Computed values

PbGeSeTe [P4/mmm] was studied in PBEsol, where its ΔH_f equals -0.2 eV/atom.

ordered ZnS0.5Se0.5 [R-3m] was studied in LDA (remark: doubtful: it includes the strain energy of another functional's geometry), where its ΔH_f equals -0.5 eV/atom.